Within PBEsol, Ti3Ga2N (P4132, #213) is found to have an electronic DOS in a window of about ±0.4 eV centered on the Fermi energy of 0.692 states/eV per atom, a Hill shear modulus of 108.9 GPa, a Young's modulus E in the Hill approximation of 269.8 GPa, an elastic stiffness constant C11 of 317.6 GPa, an elastic stiffness constant C12 of 98.99 GPa and an elastic stiffness constant C44 of 108.7 GPa. HfZr2N (C2/m, #12) was studied in OFR2, where its electronic DOS in a window of about ±0.4 eV centered on the Fermi energy equals 0.576 states/eV per atom. An Au-on-Ni substitution (AuNi) in NbNi2Al (P4/mmm, #123) (Au doping level: 25%) was studied in SG4, where its electronic DOS in a window of about ±0.4 eV centered on the Fermi energy equals 0.727 states/eV per atom. Pt3CuAl2 (P4/mmm, #123) was studied in HSE06, where its electronic DOS in a window of about ±0.4 eV centered on the Fermi energy equals 0.234 states/eV per atom. Within r2SCAN, a Cu-on-Pd substitution (CuPd) in IrRh6Pd (P4/mmm, #123) (site fraction 1/4) is found to have an electronic DOS in a window of about ±0.4 eV centered on the Fermi energy of 1.239 states/eV per atom. The neutral O vacancy (VO) in Ba2SrMgO (P4/mmm, #123) (30-site supercell) was studied in HSE06, where its electronic DOS in a window of about ±0.4 eV centered on the Fermi energy equals 0.719 states/eV per atom. Within r2SCAN, a neutral Hf-on-Cr antisite (HfCr) in Hf4Cr2CN5 (P-3m1, #164) (48-site supercell) is found to have an electronic DOS in a window of about ±0.4 eV centered on the Fermi energy of 0.292 states/eV per atom, a spin polarisation near the Fermi level of 8.15 %, a net spin magnetisation per cell of 18.7 μ_B and a largest atomic spin magnetic moment of 2.638 μ_B. Within HSE06, K4PtP2 (R-3m, #166) (remark: doubtful: a missing or small moment may come from starting with too little spin, or none) is found to have an electronic DOS in a window of about ±0.4 eV centered on the Fermi energy of 0.586 states/eV per atom. A neutral Co-on-Se antisite (CoSe) in Ti6CoSe2 (P31m, #157) (27-site supercell) was studied in HSE06, where its electronic DOS in a window of about ±0.4 eV centered on the Fermi energy equals 0.584 states/eV per atom. A Ga-on-Zn substitution (GaZn) in Cu2ZnAl2 (P2/c, #13) (site fraction 1/6) was studied in PBEsol, where its electronic DOS in a window of about ±0.4 eV centered on the Fermi energy equals 0.222 states/eV per atom. Ge substituting for Ga in Cu2MnGaSe4 (I-42m) (1 in 4) was studied in PBEsol, where its electronic DOS in a window of about ±0.4 eV centered on the Fermi energy equals 0.326 states/eV per atom, its spin polarisation near the Fermi level equals 62.44 %, its net spin magnetisation per cell equals 16.94 μ_B and its largest atomic spin magnetic moment equals 3.918 μ_B. A B-on-C substitution (BC) (site 2 of 2) in Ti4AgC3 (P63/mmc, #194) (B doping level: 16.7%) was studied in r2SCAN, where its electronic DOS in a window of about ±0.4 eV centered on the Fermi energy equals 0.505 states/eV per atom. Ta3V3Nb (R-3, #148) was studied in HSE06 (remark: doubtful: it relaxed to a cell whose proportions differ from the given one's by over 8%), where its electronic DOS in a window of about ±0.4 eV centered on the Fermi energy equals 1.025 states/eV per atom and its E_mix (ref. Ta6Nb and V6Nb, both R-3) equals 17.80 meV/atom. Al substituting for Ni (site 1 of 2) in TiNi2 (P63/mmc) (1 in 24) was studied in PBEsol, where its electronic DOS in a window of about ±0.4 eV centered on the Fermi energy equals 1.309 states/eV per atom. Au substituting for Pt (12-fold site) in Ti5Pt3 (P-4m2) (1 in 12) was studied in HSE06, where its electronic DOS in a window of about ±0.4 eV centered on the Fermi energy equals 0.498 states/eV per atom. VSn2NbS8 (P2/m, #10) was studied in MS-B86bl, where its electronic DOS in a window of about ±0.4 eV centered on the Fermi energy equals 0.199 states/eV per atom, its spin polarisation near the Fermi level equals 62.33 % and its largest atomic spin magnetic moment equals 1.638 μ_B. A Sr-on-Ba substitution (SrBa) in BaAu4Bi (F-43m, #216) (Sr doping level: 12.5%) was studied in HSE06, where its electronic DOS in a window of about ±0.4 eV centered on the Fermi energy equals 0.243 states/eV per atom. Within PBEsol, a N-on-C substitution (NC) in Zr3AlC2 MAX phase (site fraction 1/16) is found to have an electronic DOS in a window of about ±0.4 eV centered on the Fermi energy of 0.302 states/eV per atom. Within r2SCAN, an As-on-Ge substitution (AsGe) in Pd6Cu2Ge (C2/m, #12) (site fraction 1/4) is found to have an electronic DOS in a window of about ±0.4 eV centered on the Fermi energy of 0.536 states/eV per atom. As substituting for Ge in Cu2Sb-type MnAlGe (P4/nmm) (1 in 8) was studied in LDA, where its electronic DOS in a window of about ±0.4 eV centered on the Fermi energy equals 0.645 states/eV per atom, its spin polarisation near the Fermi level equals -46.79 %, its net spin magnetisation per cell equals 12.39 μ_B and its largest atomic spin magnetic moment equals 1.517 μ_B. Within TM, a Lu-on-Y substitution (LuY) (7-fold site) in Y4Ir2Pd (R-3m, #166) (site fraction 1/16) is found to have an electronic DOS in a window of about ±0.4 eV centered on the Fermi energy of 0.517 states/eV per atom. A Sn-on-Se substitution (SnSe) (next to 2 Cu and 2 Ge) in orthorhombic Cu2GeSe3 (Imm2, #44) (site fraction 1/15) was studied in BEEF-vdW, where its electronic DOS in a window of about ±0.4 eV centered on the Fermi energy equals 0.237 states/eV per atom. The neutral Co vacancy (VCo) (site 4 of 4) in Hf3Co8Cu (R3m, #160) (36-site supercell) was studied in PBEsol, where its electronic DOS in a window of about ±0.4 eV centered on the Fermi energy equals 1.229 states/eV per atom, its spin polarisation near the Fermi level equals -33.61 %, its net spin magnetisation per cell equals 16.02 μ_B and its largest atomic spin magnetic moment equals 0.977 μ_B. Within r2SCAN, a W-on-Pd substitution (WPd) in TaPd (P4/nmm, #129) (W doping level: 25%) is found to have an electronic DOS in a window of about ±0.4 eV centered on the Fermi energy of 0.682 states/eV per atom.